compound, space group, case, method, result
Na2TiGeO5, P4/nmm, "temperature: 300, mass of: Na, mass: 5.8", "Boltzmann equation in r2SCAN, with Na's mass set to 5.8", average frequency-normalised phonon broadening at 300 K from Boltzmann transport in r2SCAN with a modified mass for one element 14.17 %
WMo2O6, P2_1/c, "temperature: 300, mass of: W, mass: 96.0", "Boltzmann equation in r2SCAN, with W's mass set to 96", "average frequency-normalised phonon broadening at 300 K from Boltzmann transport in r2SCAN with a modified mass for one element 0.61 %; relative coherence contribution to the lattice thermal conductivity at 300 K (BTE, r2SCAN, one element's mass changed) 2.35 %; four-phonon contribution to the total scattering rate of heat-carrying phonons at 300 K with one element's mass modified (BTE, r2SCAN) 1.6 %; mean free path Λ_50 at which the normalized cumulative κ_lat reaches 0.5 (r²SCAN BTE, one element's mass modified, T = 300 K) 100.7 nm"
LiLaTe2, R-3m, "temperature: 300, mass of: Li, mass: 39.1", "Boltzmann equation in r2SCAN, with Li's mass set to 39.1", average frequency-normalised phonon broadening at 300 K from Boltzmann transport in r2SCAN with a modified mass for one element 39.83 %
Ca5VO6, C2/m, "temperature: 300, mass of: V, mass: 157.0", "Boltzmann equation in r2SCAN, with V's mass set to 157", "average frequency-normalised phonon broadening at 300 K from Boltzmann transport in r2SCAN with a modified mass for one element 1.36 %; four-phonon contribution to the total scattering rate of heat-carrying phonons at 300 K with one element's mass modified (BTE, r2SCAN) 8.0 %; mean free path Λ_50 at which the normalized cumulative κ_lat reaches 0.5 (r²SCAN BTE, one element's mass modified, T = 300 K) 82.6 nm"
Gd2HgO4, C2/m, "temperature: 300, mass of: Hg, mass: 40.0", "Boltzmann equation in r2SCAN, with Hg's mass set to 40", "average frequency-normalised phonon broadening at 300 K from Boltzmann transport in r2SCAN with a modified mass for one element 2.17 %; relative coherence contribution to the lattice thermal conductivity at 300 K (BTE, r2SCAN, one element's mass changed) 5.11 %; four-phonon contribution to the total scattering rate of heat-carrying phonons at 300 K with one element's mass modified (BTE, r2SCAN) 5.4 %; mean free path Λ_50 at which the normalized cumulative κ_lat reaches 0.5 (r²SCAN BTE, one element's mass modified, T = 300 K) 57.1 nm"
Ba3Cr2Se6, R-3c, "temperature: 300, mass of: Ba, mass: 226.0", "Boltzmann equation in r2SCAN, with Ba's mass set to 226", "average frequency-normalised phonon broadening at 300 K from Boltzmann transport in r2SCAN with a modified mass for one element 2.33 %; relative coherence contribution to the lattice thermal conductivity at 300 K (BTE, r2SCAN, one element's mass changed) 13.20 %; four-phonon contribution to the total scattering rate of heat-carrying phonons at 300 K with one element's mass modified (BTE, r2SCAN) 4.8 %; mean free path Λ_50 at which the normalized cumulative κ_lat reaches 0.5 (r²SCAN BTE, one element's mass modified, T = 300 K) 24.7 nm"
Ra2BaO3, P-3m1, "temperature: 300, mass of: Ra, mass: 87.6", "Boltzmann equation in r2SCAN, with Ra's mass set to 87.6", average frequency-normalised phonon broadening at 300 K from Boltzmann transport in r2SCAN with a modified mass for one element 12.85 %
HfMoSb4, Cm, "temperature: 300, mass of: Hf, mass: 96.0", "Boltzmann equation in r2SCAN, with Hf's mass set to 96", "average frequency-normalised phonon broadening at 300 K from Boltzmann transport in r2SCAN with a modified mass for one element 0.67 %; relative coherence contribution to the lattice thermal conductivity at 300 K (BTE, r2SCAN, one element's mass changed) 0.74 %; four-phonon contribution to the total scattering rate of heat-carrying phonons at 300 K with one element's mass modified (BTE, r2SCAN) 2.6 %; mean free path Λ_50 at which the normalized cumulative κ_lat reaches 0.5 (r²SCAN BTE, one element's mass modified, T = 300 K) 51.0 nm"